compound & symmetry & functional & result \\
\hline
RhCeTe & F$\bar{4}$3m & r2SCAN meta-GGA & ΔE$_{f}$ -1.23 eV/atom \\
AlGa$_{4}$In$_{3}$Ba$_{2}$ & P$\bar{4}$m2 & r2SCAN meta-GGA & electric field gradient V$_{zz}$ at Ba 3.35 ×10²¹ V/m²; asymmetry parameter of the electric field gradient at Ba 0.11; magnitude of e²qQ/h at the Ba site 19.1 MHz; highest Ba NQR frequency 9.57 MHz; electric field gradient V$_{zz}$ at Al -1.78 ×10²¹ V/m²; asymmetry parameter of the electric field gradient at Al 0.00 \\
TlCsCl$_{3}$ & I4/m & r²SCAN+rVV10 shifted to the HSE06 gap & calculated onset energy in excess of the band gap E$_{g}$ 0.58 eV; E$_{onset}$ (direct absorption, α = 10/μm) 2.38 eV; direct optical absorption coefficient α at λ = 589 nm 0.00 per μm; ideal PCE at 0.5 μm absorber thickness (direct transitions only) 10.5 % \\
CaRa$_{4}$S$_{5}$ & R$\bar{3}$m & HSE06 hybrid DFT & calculated direct band gap 3.34 eV; calculated fundamental gap including spin–orbit effects 3.11 eV; calculated spin-orbit-corrected direct band-gap energy 3.16 eV \\
Mo$_{2}$AcO$_{7}$F & P2/c & r2SCAN meta-GGA & ΔE$_{f}$ -2.68 eV/atom \\
CuPt$_{2}$Cr & P4/mmm & r2SCAN meta-GGA & hyperbolic window width 0.00 eV; average interband dielectric loss factor ε″ over the 800–2500 nm band 41 \\
Al$_{2}$Au$_{3}$Y & Cmmm & r2SCAN meta-GGA & DOS(E$_{F}$) 0.35 per eV per atom \\
CaCo2GeC & Cmcm & r2SCAN meta-GGA & elastic constant C$_{11}$ 212 GPa; elastic constant C$_{12}$ 79.2 GPa; elastic constant C$_{13}$ 102 GPa; elastic constant C$_{22}$ 273 GPa; elastic constant C$_{23}$ 73.6 GPa; elastic constant C$_{33}$ 249 GPa \\